Computed values

NbWS₂Se₂, 2D slab, both in-plane lattice constants changed by -0.75%
functional: LDA
work function: 5.88 eV